First-principles data

Within r²SCAN on HSE06 geometries, a substitutional Ga impurity at the P site in InP (charge +3, spin 1/2, about Cs symmetry, nucleus: Ga with 1 P at 2.67 Å and 3 In at 2.78 to 3.02 Å, part of the defect and with the most spin) (remark: this charge is never the stable one) is found to have a ∫(ρ↑ − ρ↓) dV over the atom's Voronoi cell of 0.266 electrons.